Within r2SCAN ΔSCF on r2SCAN+rVV10 geometries, a C atom (bonded to 2 H, C and Al; one of 3 alike) of intact adsorbed AlEt3 on hydroxylated α-Al2O3 (0001) facet with bridge-bonded OH at a surface concentration of 15.3/nm² (at a coverage of 0.73/nm²) (remark: its lab check passed, but had no case like this) is found to have a C 1s core-electron binding energy (CEBE) from the adsorbate-free substrate's vacuum level on a scale anchored to one measured line of 287.55 eV.